PBEsol with a finer k-mesh on r2SCAN+rVV10 geometries run on (001)-oriented polar orthorhombic ZrO2 (space group Pca2_1) between short-circuited titanium-terminated TiN(111) electrodes, 8 cation planes thick, rock-salt TiN strained to fit the film, abrupt single-domain model, polarization counted from cubic fluorite, with 1/2 O removed and 1/2 N added for each outermost cation at its top interface, polarized toward the top interface (remark: the same calculation in HSE06 missed its lab check; a band edge is near the Fermi level in r2SCAN+rVV10, so carriers may spill into the film; electrons in the film probably pin an interface's barrier) finished: electron barrier height for polarization directed away from the interface = 0.73 eV, electron Schottky barrier height with polarization pointing toward the interface = 0.19 eV, p-type Schottky barrier with polarisation pointing away from the interface = 3.14 eV, p-type Schottky barrier with polarisation pointing towards the interface = 3.67 eV
HSE06 band edges on the r2SCAN+rVV10 line-up run on Ru/o-Hf0.5Zr0.5O2/Ru stack in short circuit ((111)-oriented Pca2_1 film, (0001)-oriented metal), 6 cation planes thick, ordered alloy, hcp Ru strained to fit the film, single domain, polarization counted from cubic fluorite, with Ga in place of all the outermost cations and 1/2 O removed for each outermost cation at its top interface, polarized away from the top interface (remark: this method missed its lab check) finished: electron barrier height for polarization directed away from the interface = 2.64 eV, electron Schottky barrier height with polarization pointing toward the interface = 2.45 eV, p-type Schottky barrier with polarisation pointing away from the interface = 3.04 eV, p-type Schottky barrier with polarisation pointing towards the interface = 3.22 eV
r2SCAN+rVV10 run on short-circuited Pt(111)/wurtzite Al0.67Sc0.33N(0001)/Pt(111) capacitor, 8 cation planes thick, ordered alloy with zigzag chains of the rarer cation, fcc Pt strained to fit the film, single domain, with 1/3 O added for each outermost cation at its top interface, polarized toward the top interface (remark: the same calculation in HSE06 missed its lab check; an interface reacted) finished: electron barrier height for polarization directed away from the interface = 1.66 eV, electron Schottky barrier height with polarization pointing toward the interface = 0.93 eV, p-type Schottky barrier with polarisation pointing away from the interface = 1.39 eV, p-type Schottky barrier with polarisation pointing towards the interface = 2.12 eV
LDA on r2SCAN+rVV10 geometries run on zero-bias junction of w-Al0.67Sc0.33N(0001) with Ti-terminated TiN(111) on both sides, 8 cation planes thick, ordered alloy with zigzag chains of the rarer cation, rock-salt TiN strained to fit the film, single domain, with Ga in place of all the outermost cations at its top interface, polarized away from the top interface (remark: the same calculation in HSE06 missed its lab check; the electrode is strained by up to 5.6%; an interface reacted; carriers spilled into the film in r2SCAN+rVV10, so barriers and fields reflect a pinned band edge, not the interface) finished: electron barrier height for polarization directed away from the interface = -0.75 eV, electron Schottky barrier height with polarization pointing toward the interface = 1.59 eV, p-type Schottky barrier with polarisation pointing away from the interface = 3.82 eV, p-type Schottky barrier with polarisation pointing towards the interface = 1.48 eV